Computed values

| Compound | Space group | System | Method | Remark | Surface energy [J/m²] |
|---|---|---|---|---|---|
| Li3ScP2 | P-3m1 | (01-11) surface | DFT (r2SCAN) | - | 0.7 |
| (221) TaFe₇C surface | Cmmm, #65 | - | DFT (r2SCAN) | - | 2.4 |
| (0001) V₂Mn₂C₃ surface | R3̄m, #166 | - | DFT-PBEsol | - | 2.0 |
| BC3N | R3m | (0001) surface | DFT (r2SCAN) | may be polar | 5.3 |
| (101̄) MgZn₃O₄ surface | Cm, #8 | - | DFT (r2SCAN) | - | 1.2 |
| ZnPdF6 | R-3 | (01-12) surface | DFT (r2SCAN) | - | 0.4 |
| Ca2TiO4 | Pbam | (001) surface | DFT (r2SCAN) | - | 1.1 |
| (111) AlSiO₂N surface | Cc, #9 | - | DFT (r2SCAN) | may be polar | 1.3 |
| Mn2Cu3Ga | R-3m | (0001) surface | DFT (r2SCAN) | - | 1.7 |
| MnFe3Al | P21/c | (010) surface | DFT (r2SCAN) | - | 2.0 |
| MgZnBi | P-3m1 | (0001) surface | r2SCAN+rVV10 | - | 0.4 |
| La3Th9Sb13Te3 | R3 | (10-11) surface | r2SCAN+rVV10 | may be polar | 1.0 |
| Hf2Si | I4/mcm | (332) surface | DFT (r2SCAN) | - | 2.4 |
| (010) Fe₃BO₆ surface | Pnma, #62 | - | r2SCAN+U | - | 1.4 |
| (0001) K₂Na₂CdSbAs surface | R3m, #160 | - | DFT (r2SCAN) | - | 0.2 |
| Sc2MnNi2Ga | P-3m1 | (0001) surface | DFT (r2SCAN) | - | 1.7 |
| (001) chalcopyrite ZnGeP₂ surface | - | - | DFT (r2SCAN) | - | 1.0 |
| Mn4CuAl4Ge | P4/m | (111) surface | DFT (r2SCAN) | - | 1.6 |
| (101) VSCl surface | P2₁/m, #11 | - | r2SCAN+rVV10 | - | 0.3 |
| (112̄1) ThMn₂Al₃ surface | P6/mmm, #191 | - | DFT (r2SCAN) | - | 1.6 |
| (211) NiPt surface | Pmma, #51 | - | DFT (r2SCAN) | - | 2.0 |
| WFe7C | I-4m2 | (312) surface | DFT (r2SCAN) | - | 2.6 |
| (201) Tb₂Zn₃Ge₅ surface | Pm, #6 | - | DFT (r2SCAN) | - | 0.7 |
| Mg4NiMn3O8 | C222 | (201) surface | r2SCAN+U | - | 1.8 |